DFT results

LAK on r2SCAN geometries gives an O atom (bonded to 2 Ga and 1 Zn; 3.52 Å from the defect) at an O vacancy (charge +2; the missing O was bonded to 2 Ga and 1 Zn; nearest metals Ga at 2.0 Å, Ga at 2.3 Å, Zn at 2.5 Å, Ga at 3.1 Å and Ga at 3.4 Å) in non-crystalline Ga-Zn oxide of metal composition Ga:Zn = 2:1 (remark: such values missed their lab check; a learned potential made the glass; includes a lasting rearrangement of the glass) a NQCC C_Q for ¹⁷O of 4.36 MHz.
HSE06 on r2SCAN geometries gives an O atom (bonded to 2 In and 1 Ga; 3.40 Å from the defect) at interstitial H (charge -1; as a hydroxyl; nearest metals Ga at 2.3 Å, Ga at 2.6 Å, Zn at 2.6 Å, Ga at 2.7 Å and In at 2.9 Å) in amorphous 3:2:1 indium-gallium-zinc oxide (remark: such values missed their lab check; a learned potential made the glass; it may ionize in a larger cell; metals trap two of the electrons, and in HSE06 such forms are almost never as stable as charge +1) a NQCC C_Q for ¹⁷O of 3.90 MHz.
r2SCAN with semicore states predicts that an O atom (bonded to 2 Ga and 1 Zn at 1.84 to 2.03 Å) in amorphous In-Ga-Zn oxide (In:Ga:Zn = 2:3:1) (defect-free, quenched sample 5) (remark: such values missed their lab check; a learned potential made the glass) has a NQCC C_Q for ¹⁷O of 6.35 MHz.
LAK on r2SCAN geometries gives an O atom (bonded to 3 Ga at 1.83 to 1.89 Å) in amorphous Ga2O3 (a-Ga2O3) (quenched sample no. 5, free of defects) (remark: such values missed their lab check; a learned potential made the glass) a NQCC C_Q for ¹⁷O of 3.94 MHz.
r2SCAN gives an O atom (bonded to 3 Ga; 3.88 Å from the defect) at interstitial H (charge +1; as a hydroxyl; nearest metals Ga at 2.4 Å, Ga at 2.5 Å, Ga at 2.9 Å, Ga at 3.1 Å and Zn at 3.3 Å) in amorphous Ga-Zn oxide (Ga:Zn = 5:1) (remark: such values missed their lab check; a learned potential made the glass; the sign means little, as η is near 1) a NQCC C_Q for ¹⁷O of 4.76 MHz and an EFG asymmetry parameter η of 0.92.
LAK on r2SCAN geometries gives an O atom (bonded to 1 In and 3 Zn; 2.80 Å from the defect) at an O vacancy holding one H (charge -1; as H on metal; the missing O was bonded to 3 In and 1 Zn; nearest metals In at 1.7 Å, Zn at 1.7 Å, In at 2.1 Å, In at 2.5 Å and Ga at 3.6 Å) in amorphous InGaZnO4 (remark: such values missed their lab check; a learned potential made the glass; it may ionize in a larger cell; metals trap two of the electrons, and in HSE06 such forms are almost never as stable as charge +1) a NQCC C_Q for ¹⁷O of 2.81 MHz.
r2SCAN predicts that an O atom (bonded to 2 Ga and 2 Zn; 3.94 Å from the defect) at interstitial H (charge +1; as a hydroxyl; nearest metals Ga at 2.3 Å, Zn at 2.4 Å, Ga at 2.4 Å, Ga at 2.6 Å and Zn at 2.7 Å) in amorphous Ga-Zn oxide (Ga:Zn = 1:2) (remark: such values missed their lab check; a learned potential made the glass) has a NQCC C_Q for ¹⁷O of -2.52 MHz and an EFG asymmetry parameter η of 0.87.
LAK on r2SCAN geometries gives an O atom (bonded to 4 Zn; 3.22 Å from the defect) at interstitial H (charge -1; as H on metal; nearest metals Zn at 1.7 Å, Zn at 1.9 Å, Zn at 2.5 Å, Zn at 2.8 Å and Zn at 3.1 Å) in amorphous 2:1:3 indium-gallium-zinc oxide (remark: such values missed their lab check; a learned potential made the glass; usually not the lowest form at this charge; includes a lasting rearrangement of the glass) a NQCC C_Q for ¹⁷O of 2.86 MHz.
LAK on r2SCAN geometries gives an O atom (bonded to 2 In and 2 Zn at 2.01 to 2.18 Å) in amorphous 1:1:2 indium-gallium-zinc oxide (quenched sample no. 8, free of defects) (remark: such values missed their lab check; a learned potential made the glass) a NQCC C_Q for ¹⁷O of -4.04 MHz.
LAK on r2SCAN geometries gives an O atom (bonded to 1 In and 2 Ga; 3.44 Å from the defect) at an O vacancy holding one H (charge -1; as H on metal; the missing O was bonded to 1 In and 2 Ga; nearest metals Ga at 1.6 Å, Ga at 2.0 Å, In at 2.2 Å, Ga at 3.3 Å and Ga at 3.3 Å) in non-crystalline In-Ga oxide of metal composition In:Ga = 1:5 (remark: such values missed their lab check; a learned potential made the glass; metals trap two of the electrons, and in HSE06 such forms are almost never as stable as charge +1) a NQCC C_Q for ¹⁷O of 5.14 MHz.
LAK on r2SCAN geometries predicts that an O atom (bonded to 3 Ga and 1 Zn at 1.93 to 2.05 Å) in amorphous 1:4:1 indium-gallium-zinc oxide (quenched sample no. 7, free of defects) (remark: such values missed their lab check; a learned potential made the glass; the sign means little, as η is near 1) has a NQCC C_Q for ¹⁷O of -1.11 MHz.
LAK on r2SCAN geometries predicts that an O atom (bonded to 3 In and 1 Zn; 3.70 Å from the defect) at an O vacancy (charge 0; the missing O was bonded to 2 In and 2 Zn; nearest metals In at 1.5 Å, In at 2.0 Å, Zn at 2.5 Å, Zn at 2.9 Å and Zn at 3.0 Å) in non-crystalline In-Zn oxide of metal composition In:Zn = 1:3 (remark: such values missed their lab check; a learned potential made the glass; includes a lasting rearrangement of the glass) has a NQCC C_Q for ¹⁷O of 3.94 MHz.
LAK on r2SCAN geometries predicts that an O atom (bonded to 3 In; to 3 In and 1 Ga without the defect; 3.66 Å from the defect) at interstitial H (charge -1; as H on metal; nearest metals In at 2.0 Å, In at 2.0 Å, Ga at 3.0 Å, Ga at 3.2 Å and In at 3.5 Å) in non-crystalline In-Ga oxide of metal composition In:Ga = 2:1 (remark: such values missed their lab check; a learned potential made the glass; usually not the lowest form at this charge; includes a lasting rearrangement of the glass; the sign means little, as η is near 1) has a NQCC C_Q for ¹⁷O of 2.71 MHz.
r2SCAN with semicore states gives an O atom (bonded to 4 In at 2.11 to 2.28 Å) (the higher in coupling of 2 such) in non-crystalline In-Zn oxide of metal composition In:Zn = 2:1 (quenched sample no. 4, free of defects) (remark: such values missed their lab check; a learned potential made the glass) a NQCC C_Q for ¹⁷O of 1.94 MHz.
r2SCAN with semicore states predicts that an O atom (bonded to 2 In and 1 Ga at 1.85 to 2.13 Å) (the higher in coupling of 2 such) in non-crystalline In-Ga oxide of metal composition In:Ga = 3:1 (quenched sample no. 6, free of defects) (remark: such values missed their lab check; a learned potential made the glass) has a NQCC C_Q for ¹⁷O of 5.27 MHz.
r2SCAN predicts that an O atom (bonded to 1 In and 2 Ga; 3.41 Å from the defect) at an O vacancy holding one H (charge +1; as H on metal; the missing O was bonded to 2 In and 1 Ga; nearest metals Ga at 1.9 Å, In at 2.7 Å, Ga at 3.0 Å, Ga at 3.2 Å and In at 3.2 Å) in non-crystalline In-Ga oxide of metal composition In:Ga = 1:2 (remark: such values missed their lab check; a learned potential made the glass) has a NQCC C_Q for ¹⁷O of 5.65 MHz and an EFG asymmetry parameter η of 0.71.
r2SCAN with semicore states predicts that an O atom (bonded to 3 In at 2.06 to 2.22 Å) in amorphous In2O3 (a-In2O3) (quenched sample no. 7, free of defects) (remark: such values missed their lab check; a learned potential made the glass) has a NQCC C_Q for ¹⁷O of -1.47 MHz.
HSE06 on r2SCAN geometries predicts that an O atom (bonded to 3 In and 1 Ga; 3.36 Å from the defect) at an O vacancy holding one H (charge -1; as H on metal; the missing O was bonded to 2 In and 2 Zn; nearest metals In at 1.7 Å, In at 2.1 Å, Zn at 2.3 Å, Zn at 2.3 Å and In at 3.2 Å) in amorphous 4:2:3 indium-gallium-zinc oxide (remark: such values missed their lab check; a learned potential made the glass; metals trap two of the electrons, and in HSE06 such forms are almost never as stable as charge +1) has a NQCC C_Q for ¹⁷O of 2.30 MHz.
LAK on r2SCAN geometries gives an O atom (bonded to 1 Ga and 3 Zn; 3.42 Å from the defect) at interstitial H (charge +1; as a hydroxyl; nearest metals Zn at 2.4 Å, Zn at 2.4 Å, Zn at 2.5 Å, Ga at 2.6 Å and Zn at 2.6 Å) in amorphous 1:3:6 indium-gallium-zinc oxide (remark: such values missed their lab check; a learned potential made the glass; the sign means little, as η is near 1) a NQCC C_Q for ¹⁷O of 2.42 MHz.
LAK on r2SCAN geometries predicts that an O atom (bonded to 3 Ga at 1.86 to 1.90 Å) (the lower in coupling of 2 such) in amorphous Ga-Zn oxide (Ga:Zn = 1:1) (defect-free, quenched sample 3) (remark: such values missed their lab check; a learned potential made the glass) has a NQCC C_Q for ¹⁷O of 5.48 MHz.
r2SCAN with semicore states gives an O atom (bonded to 1 Ga and 3 Zn at 1.82 to 2.13 Å) in non-crystalline Ga-Zn oxide of metal composition Ga:Zn = 1:5 (quenched sample no. 3, free of defects) (remark: such values missed their lab check; a learned potential made the glass) a NQCC C_Q for ¹⁷O of -1.73 MHz.
r2SCAN with semicore states predicts that an O atom (bonded to 4 Zn at 1.93 to 2.02 Å) in amorphous In-Zn oxide (In:Zn = 1:2) (defect-free, quenched sample 3) (remark: such values missed their lab check; a learned potential made the glass) has a NQCC C_Q for ¹⁷O of 1.90 MHz.
LAK on r2SCAN geometries predicts that an O atom (bonded to 2 In and 1 Zn at 1.98 to 2.13 Å) in amorphous 4:1:1 indium-gallium-zinc oxide (quenched sample no. 5, free of defects) (remark: such values missed their lab check; a learned potential made the glass) has a NQCC C_Q for ¹⁷O of 2.66 MHz.
r2SCAN with semicore states gives an O atom (bonded to 1 In and 2 Ga at 1.88 to 2.27 Å) in non-crystalline In-Ga oxide of metal composition In:Ga = 1:1 (quenched sample no. 7, free of defects) (remark: such values missed their lab check; a learned potential made the glass) a NQCC C_Q for ¹⁷O of 6.71 MHz.